Calculated properties

| crystal | space group | system | functional | remark | result |
|---|---|---|---|---|---|
| BaHf2O5 | C2/m | - | HSE06 | - | calculated largest eigenvalue gap in the neighborhood of the Fermi level 5.214 eV; calculated ε(lowest unoccupied) − ε(highest occupied) 5.214 eV |
| monoclinic C1 F1 Sr1 (010) | C2/m, no. 12 | d_slab = 10.2 Å | HSE06 | - | ⟨d_NN⟩ 2.026 Å; film thickness t from the outermost nuclear positions 8.238 Å; shortest interatomic distance 1.244 Å |
| tetragonal Fe1 Zn1 (110) | P4/mmm, no. 123 | d_slab = 10.7 Å | PBEsol | - | electronic DOS in a window of about ±0.2 eV centered on the Fermi energy 0.542 states/eV per atom; largest local spin magnetic moment μ_spin 2.466 Bohr magnetons |
| CaMgCu4Si2Se6Te2 | Cm | - | PET-OMat-S (machine-learned potential) | - | heat of formation -0.52 eV/atom |
| 1T-HfTe2 | P-3m1 | - | LDA | doubtful | electronic DOS in a window of about ±0.4 eV centered on the Fermi energy 0.269 states/eV per atom |
| tetragonal In1 Se4 Y5 (110) | I4/m, no. 87 | d_slab = 12.9 Å | PBEsol | - | electron work function 2.68 eV |
| trigonal S1 Sb2 Sc3 | P-3m1, no. 164 | - | PET-OMAD-S (machine-learned potential) | - | volume 21.8 Å3/atom |
| rhombohedral Ta2 V3 W1 | R-3m, no. 166 | Ta_W^0 center, 24 atoms/cell | r2SCAN | - | electronic DOS in a window of about ±0.4 eV centered on the Fermi energy 0.861 states/eV per atom |
| CdIn2S2Se2 | C2 | Pb substituting for In (site 1 of 2), 1 in 10 | r2SCAN+rVV10 | - | total spin magnetic moment of the cell 1 Bohr magnetons; largest local spin magnetic moment μ_spin 0.169 Bohr magnetons |
| monoclinic Al3 Ga4 N8 Sc1 | Cm, no. 8 | V_Ga^0 center (site 4 of 4), 32 atoms per supercell, pure elements as reference | LDA | doubtful: it includes the strain energy of another functional's geometry | formation energy 8.12 eV |
| cubic Cu6 In1 O8 | Fm-3m, no. 225 | C_O center, 3.12% C doping | r2SCAN+D3(BJ) | - | electronic DOS in a window of about ±0.4 eV centered on the Fermi energy 0.409 states/eV per atom |
| tetragonal Bi1 Hf1 Mg1 | I4/mmm, no. 139 | Cd_Mg center, 10% Cd doping | HISS | - | electronic DOS in a window of about ±0.4 eV centered on the Fermi energy 0.342 states/eV per atom |
| trigonal Al2 Ca2 Se5 | P-3m1, no. 164 | V_Ca^0 center, 36 atoms per supercell, pure elements as reference | rev-vdW-DF2 | - | formation energy 5.87 eV |
| Co7Pd3 | P-6m2 | - | r2SCAN | - | electronic DOS in a window of about ±0.4 eV centered on the Fermi energy 0.867 states/eV per atom; spin polarisation of the electronic states near the Fermi level -68.10 %; largest local spin magnetic moment μ_spin 2.079 Bohr magnetons |
| Sr3Cu9Al2 | C2/m | Ni substituting for Cu (4-fold site), 1 in 18 | HSE06 | - | electronic DOS in a window of about ±0.4 eV centered on the Fermi energy 0.357 states/eV per atom |
| full-Heusler Ba2AuSb | - | - | HSE06 | - | longitudinal wave velocity of the polycrystalline aggregate 2.890 km s⁻¹; transverse sound velocity v_t of the polycrystalline aggregate 1.655 km s⁻¹; Debye temperature derived from elastic moduli 166.6 K |
| orthorhombic Ag1 Mg1 Pd1 Pt1 | Pmmm, no. 47 | Mg_Pd^0 center, 32 atoms/cell | HSE06 | - | electronic DOS in a window of about ±0.4 eV centered on the Fermi energy 0.235 states/eV per atom |
| tetragonal Fe1 Mn1 Ni2 | P4/mmm, no. 123 | H_i^0 center, 32 atoms/cell | PBEsol+DMFT | - | largest local d moment surviving at long times in the paramagnet 3.272 Bohr magnetons; max. instantaneous d moment 3.501 Bohr magnetons |
| tetragonal Ge1 Ni2 Sb1 Zr2 (110) | I-42d, no. 122 | d_slab = 4.2 Å | r2SCAN | - | ⟨d_NN⟩ 2.436 Å; film thickness t from the outermost nuclear positions 2.629 Å; shortest interatomic distance 2.367 Å |
| tetragonal Al3 Fe4 Si1 (110) | P4/mmm, no. 123 | d_slab = 9.9 Å | MS0 | - | electronic DOS in a window of about ±0.2 eV centered on the Fermi energy 0.303 states/eV per atom; spin polarisation of the electronic states near the Fermi level -1.97 %; largest local spin magnetic moment μ_spin 2.209 Bohr magnetons |
| HfPdNiAl | P-6m2 | (11-20) surface, 10.4 Å film | HISS | - | electron work function 4.36 eV |
| Sc4RhGa3 | P4/mmm | (110) surface, 7.0 Å film | PBEsol | - | electronic DOS in a window of about ±0.2 eV centered on the Fermi energy 0.984 states/eV per atom |
| cubic potassium hexafluoroantimonate(V) | Fm-3m, no. 225 | (001) face, d_slab = 13.6 Å | PBEsol | - | VBM depth below vacuum 9.57 eV |
| MgCo2P2 | Fmmm | - | MACE-MPA-0 (machine-learned potential) | - | B_0 136 GPa |
| tetragonal ordered In0.6Ga0.4Te (001) | I4/mmm, no. 139 | d_slab = 15.0 Å | LDA | - | electron work function 4.92 eV |
| tetragonal Al2 Be1 N4 Si1 | I-42m, no. 121 | Pb_Al center, substituted fraction x = 1/16 | MACE-MPA-0 (machine-learned potential) | - | substitution energy 6.37 eV |
| Nb4B2SnGe | P-6m2 | - | HISS | - | calculated bandgap 0.00 eV |
| orthorhombic Cd1 Mg1 Te5 Zn3 | Imm2, no. 44 | - | PBEsol | - | calculated bandgap 1.20 eV |
| monoclinic B6 P5 Sb1 | Cm, no. 8 | S_P center (site 4 of 5), substituted fraction x = 1/10 | vdW-DF3-opt2 | - | calculated largest eigenvalue gap in the neighborhood of the Fermi level 0.371 eV; calculated ε(lowest unoccupied) − ε(highest occupied) 0.000 eV |
| monoclinic Ge10 Si1 Sn1 | Cm, no. 8 | - | PBEsol | - | calculated ε(lowest unoccupied) − ε(highest occupied) 0.000 eV |
| SrCoO6At | P312 | neutral At interstitial, 27-atom cell | HSE06 | doubtful | calculated largest eigenvalue gap in the neighborhood of the Fermi level 1.013 eV |
| tetragonal Ag4 Au4 Pd1 (100) | I4/mmm, no. 139 | d_slab = 8.6 Å | r2SCAN | - | specific surface energy 1.20 J m⁻² |